DFT results

Formula & Space group & Case & Theory & Remark & Result \\
\hline
CoNi3Si8 & #221 & point defect Bi_Si, substituted fraction x = 1/16 & MS2 & - & density of states within about 0.4 eV of the Fermi level 0.264 states/eV per atom \\
niobium hemicarbide & #62 & - & RPBE & - & density of states within about 0.4 eV of the Fermi level 0.442 states/eV per atom \\
moncheite (platinum ditelluride) & - & point defect Pt_i×, calculated in a cell of 27 atoms & optB88-vdW & doubtful: the average over energy may be far from the value at the Fermi level itself, and can even change the other way & density of states within about 0.4 eV of the Fermi level 0.438 states/eV per atom \\
PtAuBiSn & P3m1 & - & AM05 & - & density of states within about 0.4 eV of the Fermi level 0.457 states/eV per atom \\
TaWS2Se2 & #187 & - & rev-vdW-DF2 & doubtful & density of states within about 0.4 eV of the Fermi level 0.388 states/eV per atom \\
CrMnO4 & #65 & - & r2SCAN meta-GGA & - & density of states within about 0.4 eV of the Fermi level 0.236 states/eV per atom; spin polarisation near the Fermi level -93.05 %; largest spin moment on one atom 2.329 μB \\
Cu3Sn & #194 & - & r2SCAN meta-GGA & - & density of states within about 0.4 eV of the Fermi level 0.248 states/eV per atom \\
In2GaSb3 & P3m1 & neutral Sb-on-In antisite (site 1 of 2), 24-atom cell & GGA-PBE & - & density of states within about 0.4 eV of the Fermi level 0.153 states/eV per atom \\
HfMoCN & #143 & point defect Ru_Mo (6-fold site), substituted fraction x = 1/9 & r2SCAN meta-GGA & - & density of states within about 0.4 eV of the Fermi level 0.273 states/eV per atom \\
Ti3W3Sb2 & R32 & neutral Ti-on-Sb antisite, 32-atom cell & r2SCAN meta-GGA & - & density of states within about 0.4 eV of the Fermi level 0.616 states/eV per atom \\
ordered Zr0.5Ti0.5N & #166 & point defect Sn_Ti, substituted fraction x = 1/7 & r2SCAN meta-GGA & - & density of states within about 0.4 eV of the Fermi level 0.357 states/eV per atom \\
dinickel silicide & #225 & point defect V_Ni×, calculated in a cell of 24 atoms & RPBE & doubtful & density of states within about 0.4 eV of the Fermi level 0.553 states/eV per atom \\